First-principles data

Task: estimate the PET-OMat, anharmonic (SCPH), on a structure that the potential relaxed and DFT didn't result for double perovskite La<sub>2</sub>MgO<sub>6</sub>Zr (temperature: 300).
Answer: anharmonicity score at 300 K for classical nuclei from SCPH with an ML potential 0.22